Calculated properties

We ran LC-ωPBE-D3(BJ)/SMD//B3LYP-D4 on P–O hydrolysis of PO(OH)2-OSi(OH)3 (PSG cluster model) in pure water (pure water, 3 explicit water molecules added, via the associative pathway) (remark: this method missed its lab check) and found that its Gibbs free energy change from the separated reactants to the product complex at 25 °C is -12.6 kJ/mol.
We ran PBE0-D3(BJ)/SMD//B3LYP-D4 on the aqueous cleavage of the Si-N bond of SiCl(OH)2-NHSiH3 (a cluster model of nitride with leftover Cl) by H2PO4⁻ (3 further explicit waters, etchant at 1 mol/L, associative path) (remark: this method missed its lab check) and found that its Gibbs free energy change from the separated reactants to the product complex at 25 °C is -27.7 kJ/mol.
When aqueous-phase scission of the silicon–oxygen bond in SiF3-OSiH3 (a molecular model for SiO2) by the F⁻ ion (1 M etchant, 4 more waters treated explicitly, associative channel) is calculated with ωB97M-V/SMD//B3LYP-D4 (remark: this method missed its lab check), the Gibbs free energy change from the separated reactants to the product complex at 25 °C is -27.3 kJ/mol.
When the breaking of the Ge-O bond in a cluster model of GeO, Ge(OH)-OGeOH, on reaction with HCl in the aqueous phase (reactants plus 3 explicit H2O, preformed etchant complex conc. 1 M, associative mechanism) is calculated with PBE0-D3(BJ)/SMD//B3LYP-D4 (remark: this method missed its lab check), the Gibbs free energy change from the separated reactants to the product complex at 25 °C is -34.8 kJ/mol.
When the aqueous cleavage of the Sn-N bond of SnF3-NHSn(OH)3 (a cluster model of the oxidised surface of a nitride of Sn) by HF2⁻ (3 further explicit waters, etchant at 1 mol/L, a path on which the metal first binds the new group) is calculated with r2SCAN-D4/SMD//B3LYP-D4 (remark: this method missed its lab check; includes the metal's uptake of water; the metal may hold too few waters; forms with a further bridge, which can be much lower, were left out), the Gibbs free energy change from the separated reactants to the product complex at 25 °C is -272.3 kJ/mol.
We ran ωB97M-V/SMD//B3LYP-D4 on the aqueous cleavage of the Si-N bond of Si(NH2)3-NH2 (a cluster model of silicon nitride) by acid hydrolysis with H3O⁺ (1 further explicit water, etchant at 1 mol/L, associative path) (remark: this method missed its lab check; with so few waters the separated reactants lie too high, so the etchant seems too reactive) and found that its Gibbs free energy change from the separated reactants to the product complex at 25 °C is -161.2 kJ/mol.
When the Si-O acid hydrolysis step in wet etching of Hf silicate with aqueous H3O⁺ (cluster model SiF3-OHf(OH)3) (1 M etchant, 3 more waters treated explicitly, associative channel) is calculated with PBE0-D3(BJ)/SMD//B3LYP-D4 (remark: this method missed its lab check; includes the metal's uptake of water; the metal may hold too few waters; forms with a further bridge, which can be much lower, were left out), the Gibbs free energy change from the separated reactants to the product complex at 25 °C is -20.3 kJ/mol.
When the aqueous cleavage of the Si-H bond of Si-H on the dimer of a nine-atom cage cut from Si(100) and capped with H (a cluster model of silicon) by HF with H3O⁺ (3 further explicit waters, etchant at 1 mol/L, its parts already together, direct path with no adduct) is calculated with r2SCAN-D4/SMD//B3LYP-D4 (remark: this method missed its lab check; a structure keeps a stray imaginary mode), the Gibbs free energy change from the separated reactants to the product complex at 25 °C is -23.7 kJ/mol.
We ran ωB97M-V/SMD//B3LYP-D4 on the aqueous cleavage of the Si-Si bond of Si(OH)3-Si(SiH3)2GeH3 (a cluster model of SiGe) by water (3 further explicit waters, in pure water, associative path) (remark: this method missed its lab check) and found that its Gibbs free energy change from the separated reactants to the product complex at 25 °C is -84.4 kJ/mol.
When the aqueous cleavage of the In-O bond of [In(OH)3-OSi(OH)3]⁻ (a cluster model of a silicate of In) by HF with H3O⁺ (route starting with metal binding of the new group, in 1 M pre-associated etchant with 3 extra explicit solvent waters) is calculated with ωB97M-V/C-PCM//B3LYP-D4 (remark: this method missed its lab check; includes the metal's uptake of water; the metal may hold too few waters; forms with a further bridge, which can be much lower, were left out), the Gibbs free energy change from the separated reactants to the product complex at 25 °C is -120.7 kJ/mol.
When cleavage of Si–P in SiF3–PH2 by HF2⁻ (aq.), phosphorus-doped Si cluster model (1 M etchant, 3 more waters treated explicitly, associative channel) is calculated with r2SCAN-D4/SMD//B3LYP-D4 (remark: this method missed its lab check), the Gibbs free energy change from the separated reactants to the product complex at 25 °C is -125.3 kJ/mol.
When Ge–O scission in GeH3-OH(aq) by F⁻(aq) (1 M etchant, 3 more waters treated explicitly, associative channel) is calculated with ωB97M-V/C-PCM//B3LYP-D4 (remark: this method missed its lab check), the Gibbs free energy change from the separated reactants to the product complex at 25 °C is 95.1 kJ/mol.
We ran ωB97M-V/C-PCM//B3LYP-D4 on the aqueous cleavage of the Si-O bond of Si(OH)2F-OSi(OH)3 (a cluster model of SiO2) by H3PO4 (no further explicit waters, etchant at 1 mol/L, associative path) (remark: this method missed its lab check) and found that its Gibbs free energy change from the separated reactants to the product complex at 25 °C is 15.4 kJ/mol.
We ran ωB97M-V/SMD//B3LYP-D4 on aqueous-phase rupture of the Si–N linkage in Si(CH3)(NH2)2-NHSiH3, a cluster mimicking SiCN, by HF2⁻ in the presence of NH4⁺ (reactants plus 3 explicit H2O, preformed etchant complex conc. 1 M, associative mechanism) (remark: this method missed its lab check) and found that its Gibbs free energy change from the separated reactants to the product complex at 25 °C is -43.2 kJ/mol.
When the aqueous cleavage of the Si-O bond of Si(OH)3-OSi(OH)3 (a cluster model of SiO2) by HF (6 further explicit waters, etchant at 1 mol/L, associative path) is calculated with ωB97M-V/SMD//B3LYP-D4 (remark: this method missed its lab check), the Gibbs free energy change from the separated reactants to the product complex at 25 °C is -3.1 kJ/mol.
We ran ωB97M-V/C-PCM//B3LYP-D4 on the aqueous cleavage of the Si-N bond of Si(NH2)2(OH)-NHSiH3 (a cluster model of silicon nitride) by water (1 further explicit water, in pure water, associative path) (remark: this method missed its lab check) and found that its Gibbs free energy change from the separated reactants to the product complex at 25 °C is -27.8 kJ/mol.